DFT results

Crystal & Space group & Method & ΔH_f [eV/atom] & experiment \\
\hline
bcc Rb & - & r2SCAN & 0.00 & - \\
SiTeI & C2/m & r2SCAN+rVV10 & -0.20 & - \\
Ni2RhP & Cmcm & r2SCAN & -0.49 & - \\
NaMgHg2F8 & C2/m & r2SCAN & -2.25 & - \\
MnInZrTe3 & Cmcm & r2SCAN+rVV10 & -0.67 & - \\
La4Sb3N2 & C2/m & r2SCAN+rVV10 & -1.34 & - \\
AuSn5P4 & I4/mmm & r2SCAN & -0.01 & - \\
CsLuP2Se7 & C2 & r2SCAN+rVV10 & -0.82 & - \\
Ba2SrZn2 & Cmmm & r2SCAN & -0.12 & - \\
Hf2FeIn & P4/mmm & r2SCAN & -0.19 & - \\
CdSe & P42/mnm & r2SCAN+rVV10 & -0.68 & CdSe (α, P63mc): formation enthalpy = -0.7374 eV/atom (298.15 K, third law evaluation, transpiration vapour pressure) \\
La2Mg3Ag2 & C2/m & r2SCAN & -0.24 & - \\
Pr6N3S4Cl & Pnma & r2SCAN & -2.06 & - \\
Fe3B2 & P4/mbm & r2SCAN & -0.25 & - \\
Ba7AgBi2O2 & I4/mmm & r2SCAN+rVV10 & -1.48 & - \\
CaAuIn2 & Cmcm & r2SCAN & -0.64 & - \\